First-principles data

the (001) B1 ZnO surface (slab thickness = 10.7 Å) was studied in DFT (PBEsol), where its ionization potential equals 5.16 eV. Experiment gives ZnO (P63mc) an ionisation energy of 7.82 eV (photothreshold).
Within HSE06@PBE, the (001) YNbO₄ surface in P2/c (slab thickness = 5.3 Å) is found to have an ionization potential of 8.45 eV.